DFT results

## orthorhombic CsCNSe [No. 62], (100) surface plane, 4.0 Å film
HSEsol results
calculated smallest direct gap: 4.820 eV